the elementary step CH<sub>3</sub>C(CH<sub>2</sub>)C(C)CH<sub>2</sub>* + O* → CH<sub>2</sub>C(C)C(CH<sub>2</sub>)CH<sub>2</sub>* + OH* on Ru(10-15) was studied in optB88-vdW//rev-vdW-DF2 (remark: not checked against measurements), where its Δ<sub>r</sub>E for separately adsorbed species equals 0.40 eV.

Within RPBE//rev-vdW-DF2, the loss of one H atom from adsorbed SiH<sub>4</sub> to the Mo(110) surface, leaving SiH<sub>3</sub>* and H*, at a bromine precoverage of 6.2 atoms per nm² (simulation cell of 1.12 nm² in the surface plane) (remark: not checked against measurements; an adsorbed state may be short-lived; it may split as it lands) is found to have a Δ<sub>r</sub>E for separately adsorbed species of -0.80 eV.